Calculated properties

Compound	Space group	Case	Functional	Remark	Result
InAl7N8	Cm	yttrium on the aluminum site (Y_{Al}), ordered alloy, Wyckoff position 2a, coordinated by 4 N at an average distance of 1.91 Å	HSE06	this charge state isn't settled	distance from the Y atom to its nearest neighbour, N (charge 0) 2.16 Å; displacement of the Y atom from the lattice site (charge 0) 0.04 Å
ScAl7N8	Cm	yttrium on the aluminum site (Y_{Al}), ordered alloy, Wyckoff position 2a, coordinated by 4 N at an average distance of 1.91 Å	DD-RSH-CAM	this charge state isn't settled	distance from the Y atom to its nearest neighbour, N (charge +1) 2.15 Å; displacement of the Y atom from the lattice site (charge +1) 0.13 Å; distance from the Y atom to its nearest neighbour, N (charge 0) 2.17 Å; displacement of the Y atom from the lattice site (charge 0) 0.06 Å; distance from the Y atom to its nearest neighbour, N (charge -1) 2.17 Å; displacement of the Y atom from the lattice site (charge -1) 0.19 Å